Computed values

Within MS2, SrNbNO2 in P4/mmm is found to have an energy relative to the Ima2 phase of 80.79 meV per atom.